First-principles data

When Sn/1T-TiS2 monolayer with one upper-face S monovacancy (one Sn atom, no substrate) (at its most stable site) is calculated with r²SCAN+rVV10 (remark: the spin state depends on the k-mesh), the Hirshfeld spin moment of Sn is 0.00 μB and the net magnetic moment (spin) is 3.91 μB.